[Ge(C7H5O3)(OH)3(H2O)]⁰(aq), trigonal bipyramidal, singlet, ligand bound by 1 carboxyl O, protonated at phenolic O; ligand, in any protonation state: salicylate | ωB97M-V/SMD//B3LYP-D4 with no outer waters | IAO charge on Ge 1.75 e | intrinsic atomic orbital charge on the salicylate ligand -0.55 e | average OH ligand charge (IAO) -0.47 e | intrinsic atomic orbital (IAO) charge of the aqua ligand 0.20 e | net atomic charge of the most positive H from IAO population analysis 0.445 e